First-principles data

DFT (r2SCAN) run on Cu4 S3 Tl1 (P4/mmm, No. 123) finished: polarization contrast in reflectance at 555 nm = 0 points